First-principles data

Crystal	Symmetry	Case	Method	Remark	Result
W(CO)6 adsorbed on bare TiN(100)	-	coverage 0.86 per nm², intact	rev-vdW-DF2	the same calculation in r2SCAN+rVV10 missed its lab check	adsorption energy E_ads (negative = exothermic) -1.14 eV
β-Si3N4	P63/m, hexagonal	silicon-on-nitrogen antisite defect (Si_N), charge +2, spin 1/2, on the N site with 3 Si at a mean 1.73 Å, about C1 symmetry, nucleus: N with 3 Si at 1.70 to 1.76 Å, 2.76 Å from the atom with the most spin	PBEsol on HSE06 geometries	-	¹⁴N isotropic hyperfine coupling constant 13.0 MHz; ¹⁴N dipolar HFCC A_dip (A∥ = A_iso + 2A_dip) 5.54 MHz; e²Qq/h (¹⁴N) -1.60 MHz; Voronoi atomic spin population ρ 0.104 electrons
V_O defect in amorphous Ga-Zn oxide, Ga/Zn = 5/1	-	mean over sites, EF = E_CBM, vs. ½O2	HSE06 (relaxed in HSE06)	a learned potential made the glass; not checked against measurements	E_form, charge state +2 4.87 eV; E_form, charge state 0 3.80 eV
α-AlF3(01-12) decorated with a single added AlF3 unit	-	reaction Al* + F* + HNMe2(g) → Al(NMe2)* + HF(g) at the added Al atom (originally bonded to 5 F), 1.92 nm^2 surface supercell	RPBE//r2SCAN+rVV10	not checked against measurements	energy change on ligand uptake 0.93 eV
W(110) surface, no adsorbates or surface termination groups	-	reaction F* + BF2* → BF3 (ligand's removal by a reducing agent's fragment; following BF3 → BF2* + F*; the grafted B is bonded to two W of the surface), periodic surface cell, 1.13 nm²	transition-state theory on rev-vdW-DF2//r2SCAN+rVV10	not checked against measurements; the products lie above the transition state	log10 k (k in s⁻¹) at 100 °C 9.6; log10 k (k in s⁻¹) at 200 °C 10.2; log10 k (k in s⁻¹) at 300 °C 10.6; log10 k (k in s⁻¹) at 400 °C 10.9
cubic ScRh3	Pm-3m, cubic	crystal structure from r2SCAN	LAK + Boltzmann transport with a constant relaxation time	the same calculation in r2SCAN missed its lab check on Hall coefficients for a constant mean free path; the mean Hall coefficient's sign depends on the scattering that is assumed	low-field ordinary Hall constant at 295 K (positive if hole-like) 1.17 ×10⁻¹⁰ m³/C
o-HfO2	Pca21, orthorhombic	hafnium-site aluminum (Al_Hf)	r²SCAN	-	Bader charge on Al for defect charge state q = +1 2.60 e; Bader charge on Al for defect charge state q = -1 2.59 e
gas-phase dissociation ZnMe(dmae) → ZnMe + dmae	-	dmae: 2-dimethylaminoethoxo	PBE0-D3(BJ)//ωB97X-D3(BJ)	not checked against measurements	0 K bond dissociation energy 3.93 eV
isolated slab with 5 metal-atom layers built from bulk P21/c Hf0.5Zr0.5O2 in the (-111) orientation	-	Hf and Zr occupying alternate planes, +1.5% equibiaxial strain, adsorbate-free	r2SCAN+rVV10	not checked against measurements	average Bader charge per cation in cation layer 1 from each surface, both sides averaged 2.64 e; average Bader charge per cation in cation layer 2 from each surface, both sides averaged 2.67 e; average Bader charge per cation in cation layer 3 from each surface, both sides averaged 2.67 e
La–Al co-doped polar o-phase Hf0.5Zr0.5O2 (Pca2_1) with La on 3.12% and Al on 3.12% of cation sites, compensated by vacancies on 1.56% of O sites	-	stress-free, one Hf15Zr15LaAlO63 SQS, monodomain, 1 = long axis, 3 = polarization direction with fluorite as the nonpolar reference	GGA-PBEsol	not checked against measurements	C11 349 GPa; C22 343 GPa; C33 338 GPa; C23 110 GPa; C13 103 GPa; C12 134 GPa
O interstitial in an amorphous In-Zn mixed oxide (In:Zn = 5:1 by moles of metal)	-	mean over sites, EF = E_CBM, vs. ½O2	HISS	a learned potential made the glass; not checked against measurements, and a related check on crystals missed	E_form, charge state 0 0.52 eV; E_form, charge state -2 -1.20 eV
lanthanum substituted for hafnium and complexed with one oxygen vacancy at the head-to-tail 90° (011) domain boundary in orthorhombic HfO2 (space group Pca21)	-	a twin that exchanges b and c, by the operation (a,c,b), charge +1, defect at (0, 0, 0) and (0.25, -0.25, -0.25) of the non-polar parent's cell, 3-fold O site, one defect per 74 Å² of wall, wall moving with oxygen staying in its cation tetrahedron	LDA on r2SCAN+rVV10 geometries	not checked against measurements; the periodic cell distorts the wall's potential step; the wall slides freely from some places; only estimated from the clean wall's barrier; uncorrected for its images' field, which can attract the wall	overall DW propagation barrier across the defect site (easier direction) 0.784 eV; overall energy barrier for the domain wall to pass the defect, harder direction 0.786 eV